With vdW-DF-cx, we obtain for a sheet of Ga2TeSe an average in-plane Young's modulus Y2D of 61.04 N/m. With PBEsol, we obtain for an isolated sheet of BiSbSeTe₂ an average in-plane Young's modulus Y2D of 57.06 N/m. With PET-OMat-S (machine-learned potential), we obtain for an isolated sheet of GaB₃N₂P₂ an average in-plane Young's modulus Y2D of 171.2 N/m. With PBEsol, we obtain for a sheet of ZrSe2 an average in-plane Young's modulus Y2D of 64.58 N/m. Calculations on a sheet of BiOCl with SevenNet-0 (machine-learned potential) yield an average in-plane Young's modulus Y2D of 74.06 N/m. With WC, we obtain for an isolated sheet of WSeTe an average in-plane Young's modulus Y2D of 108.4 N/m. Calculations on an isolated sheet of indium monoselenide (InSe) with PET-OMAD-S (machine-learned potential) yield an average in-plane Young's modulus Y2D of 45.46 N/m. Calculations on an isolated sheet of ordered AlTe₀.₅Se₀.₅ with PBEsol yield an average in-plane Young's modulus Y2D of 62.38 N/m.